DFT results

Formula	Symmetry	System	Method	Result
BiRh6SbAs3	P-6m2, hexagonal	-	PBE	formation energy per atom -0.38 eV per atom
Y2O2IBr	P4mm, tetragonal	temperature: 300	r2SCAN+rVV10	maximum over directions of the lattice thermal conductivity (LTC) at 300 K using r²SCAN with a dispersion correction 7.4 W/mK; isotopically pure average lattice thermal conductivity at 300 K (r2SCAN, BTE) 5.20 W/mK; four-phonon scattering fraction for heat-carrying modes at 300 K from the Boltzmann transport equation with r2SCAN 10 %; phonon mean-free-path at a normalised accumulated thermal conductivity of 0.5 at 300 K (Peierls–Boltzmann equation, r²SCAN) 11.4 nm
FeAgSe2	P-4m2, tetragonal	-	r2SCAN+rVV10	CBM effective mass 2.29 m_e
Tl2Sb2TeSe3	R3m, rhombohedral	-	r2SCAN	mass per unit volume 6.88 g/cc; energy relative to competing phases 16 meV atom⁻¹; cohesive energy 2.73 eV per atom